DFT results

crystal	symmetry	system	theory	remark	result	measured
CaPdIn₄	P2₁/m, No. 11	V_In× (next to 3 Ca, 6 In and 3 Pd), periodic cell with 24 atoms	r2SCAN	-	density of states within about 0.4 eV of the Fermi energy 0.411 states/eV per atom	-
hcp silver	-	-	PBEsol+D3	-	density of states within about 0.4 eV of the Fermi energy 0.302 states/eV per atom	-
InTaO₄ (indium tantalate)	C2/m, No. 12	-	HSE06	-	computed energy band gap 5.16 eV	-
AgCu3Al2	P3m1	(11-20) surface, 8.2 Å film	HSE06	doubtful: it includes the strain energy of another functional's geometry	specific surface energy 1.11 J m-2	-
Y4MnGe8	Pmm2	neutral Y vacancy (site 3 of 4), 26-atom cell	PBEsol	-	average displacement of first-nearest-neighbor atoms away from the defect site -0.132 Å; largest displacement of a host atom 0.286 Å	-
Rb2K2OBr2	I4/mmm	-	HSE06	-	average volume per atom 33.9 A^3/atom	-
CsLaTe₂ (112̄0) surface	R3̄m, No. 166	d_slab = 14.1 Å	r²SCAN+D3(BJ)-ATM	-	electron affinity (EA) 2.49 eV	-
V₉Te₅Se₃	P1, No. 1	-	BEEF-vdW	doubtful: it includes the strain energy of another functional's geometry	formation energy from the elements -0.37 eV/atom	-
Zr₃SiS₈	P3̄m1, No. 164	-	HSE06+D3(BJ)	doubtful: it includes the strain energy of another functional's geometry	formation energy from the elements -1.47 eV/atom	-
HgTeCl	P1̄, No. 2	2D sheet, 1L nanosheet	evGW0@r²SCAN	-	computed energy band gap 3.31 eV	-
Ba₄Ga₂O	P2₁/m, No. 11	Gaᵢ×, periodic cell with 28 atoms	HSE06	-	density of states within about 0.4 eV of the Fermi energy 0.535 states/eV per atom	-
BiGaO₃ (112̄0) surface	R3̄, No. 148	d_slab = 5.2 Å	r2SCAN	-	electron affinity (EA) 2.96 eV	-
ScZrSi	P4/nmm, No. 129	Oᵢ×, 24-site supercell, all Δμ = 0 relative to the elemental phases	PBEsol	-	formation energy E_f -4.69 eV	-
ordered NbW₀.₅Mo₀.₅	F4̄3m, No. 216	-	SevenNet-0 (machine-learned potential)	-	formation energy from the elements -0.18 eV/atom	-
NiZnAl₄ (110) surface	I4₁/amd, No. 141	d_slab = 4.1 Å	LDA	doubtful: it includes the strain energy of another functional's geometry	specific surface energy 1.46 J m-2	-
CaPdAl₆	P4/mmm, No. 123	In_Pd, substituted fraction x = 1/4	HSE06	-	density of states within about 0.4 eV of the Fermi energy 0.218 states/eV per atom	-
LaY5Sb6	C2/m	-	MS-PBEl	doubtful: it includes the strain energy of another functional's geometry	formation energy from the elements -1.23 eV/atom	-
CsBeBr₃	R3m, No. 160	Cuᵢ×, periodic cell with 35 atoms	N12	-	computed widest gap in the density of states around EF 2.224 eV; computed HOMO-LUMO energy gap ΔEHL 0.207 eV	-
ordered Hg₀.₂₅Zn₀.₇₅S₀.₇₅Te₀.₂₅	P3m1, No. 156	-	HSE06	-	formation energy from the elements -0.64 eV/atom	-
Ta₃MoW₂Al₂	I4mm, No. 107	-	LAK	-	density of states within about 0.4 eV of the Fermi energy 0.578 states/eV per atom	-
Fe₃Al₄	I4/mmm, No. 139	Os_Fe (9-fold site), substituted fraction x = 1/15	PBEsol	-	a 2.981 Å; unit-cell parameter c 19.70 Å; average distance from the dopant site to its 9 nearest neighbors 2.557 Å; atomic volume change ΔΩ/Ω0 0.857 %	-
Pt₃Cu₇	C2/m, No. 12	-	HSE06	-	density of states within about 0.2 eV of the Fermi energy 0.236 states/eV per atom	-
MgNi₂IrO₆	R3, No. 146	V_Ni× (site 2 of 2), 40-site supercell, all Δμ = 0 relative to the elemental phases	PBEsol	doubtful	formation energy E_f 1.92 eV	-
YRh₂Sn	P6₃/mmc, No. 194	-	HSE06	-	density of states within about 0.4 eV of the Fermi energy 0.523 states/eV per atom	-
Co (cobalt)	Fm3̄m, No. 225	Pb_Co, substituted fraction x = 1/27	MS-B86bl	-	density of states within about 0.4 eV of the Fermi energy 0.738 states/eV per atom; spin polarization near EF -59.05 %; maximum local spin moment 1.822 μ_B	-
WAl₅	P6₃22, No. 182	Re_Al (site 2 of 3), doped with 2.5% rhenium	HSE06	-	density of states within about 0.4 eV of the Fermi energy 0.169 states/eV per atom	-
Mn₄AlC₂As	P6̄m2, No. 187	-	PBEsol	-	density of states within about 0.2 eV of the Fermi energy 0.567 states/eV per atom; spin polarization near EF -28.48 %; modulus of rigidity (Hill average) 99.91 GPa; VRH Young's modulus 257.2 GPa; single-crystal elastic constant C11 322.0 GPa; single-crystal elastic constant C12 127.4 GPa	-
MgPtO₃	R3c, No. 161	-	MN15-L	-	computed widest gap in the density of states around EF 1.873 eV; computed HOMO-LUMO energy gap ΔEHL 1.873 eV	-
Ta₂O₅ (tantalum pentoxide)	Cmmm, No. 65	Bi_Ta, doped with 8.33% bismuth	r2SCAN	-	computed widest gap in the density of states around EF 2.130 eV; computed HOMO-LUMO energy gap ΔEHL 2.130 eV	undoped Ta2O5 (phase not stated): band gap 3.9 eV
ordered Cd₀.₃₇₅Zn₀.₆₂₅Te	P1, No. 1	-	HSE06	-	computed widest gap in the density of states around EF 1.771 eV; computed HOMO-LUMO energy gap ΔEHL 1.771 eV	-
Cd₂SnO₄ (cadmium stannate)	C2/m, No. 12	(100) surface, d_slab = 10.0 Å	HISS+SOC	-	electron affinity (EA) 4.21 eV	-
Ti2TaZn6	P6/mmm	-	r²SCAN+SOC	-	density of states within about 0.4 eV of the Fermi energy 0.619 states/eV per atom	-